Simulation summary

DFT (r2SCAN) predicts that HfZr5C4 (C2/m) has a 5d-projected electron count per Hf site in the occupied bands of 2.8, a 4d-projected electron count per Zr site in the occupied bands of 2.8, an occupied Zr 4d band center relative to the Fermi level of -2.47 eV, a 2p-projected electron count per C site in the occupied bands of 3.3 and an occupied C 2p band center relative to the Fermi level of -3.11 eV.
r²SCAN+rVV10 gives C12H17NS (P21, no. 4) a 2p-projected electron count per C site in the occupied bands of 2.9, a C 2p-band center vs. VBM (occupied states) of -4.91 eV, a 1s-projected electron count per H site in the occupied bands of 0.7, a H 1s-band center vs. VBM (occupied states) of -5.24 eV, a 2p-projected electron count per N site in the occupied bands of 3.8 and a N 2p-band center vs. VBM (occupied states) of -4.68 eV.